Simulation summary

Calculations on InSbSi2Te6 [P312] with r2SCAN+rVV10 yield a mass per unit volume of 5.52 g/cc, an E_hull (compound itself excluded from the hull) of -1 meV atom⁻¹ and an E_coh of 3.23 eV per atom.

With r2SCAN, we obtain for Pt5Cu6 [R-3m] a mass per unit volume of 15.22 g/cc, an E_hull (compound itself excluded from the hull) of 16 meV atom⁻¹, an E_coh of 4.87 eV per atom and a density of states at the Fermi level of 0.37 per eV per atom.

Calculations on LiGd2RuO6 [P2_1/c] with r2SCAN yield a mass per unit volume of 7.47 g/cc, an E_hull (compound itself excluded from the hull) of -19 meV atom⁻¹ and an E_coh of 5.97 eV per atom.

With r2SCAN, we obtain for Sc2Tc [I4/mmm] a mass per unit volume of 5.17 g/cc, an E_hull (compound itself excluded from the hull) of 7 meV atom⁻¹, an E_coh of 4.97 eV per atom and a density of states at the Fermi level of 1.00 per eV per atom.

Calculations on CaY3 [P-6m2] with r2SCAN+rVV10 yield a mass per unit volume of 3.65 g/cc, an E_hull (compound itself excluded from the hull) of 40 meV atom⁻¹, an E_coh of 3.77 eV per atom and a density of states at the Fermi level of 0.73 per eV per atom.

Calculations on CaH [P4/nmm] with rev-vdW-DF2 yield a mass per unit volume of 1.67 g/cc, an E_hull (compound itself excluded from the hull) of 27 meV atom⁻¹ and a density of states at the Fermi level of 0.49 per eV per atom.

With r2SCAN, we obtain for Y3Pd4 [R-3] a mass per unit volume of 7.98 g/cc, an E_hull (compound itself excluded from the hull) of -8 meV atom⁻¹, an E_coh of 5.04 eV per atom and a density of states at the Fermi level of 0.39 per eV per atom.

Calculations on CaRu2B2 [I4/mmm] with PBEsol yield a mass per unit volume of 5.78 g/cc, an E_hull (compound itself excluded from the hull) of 29 meV atom⁻¹ and a density of states at the Fermi level of 0.45 per eV per atom.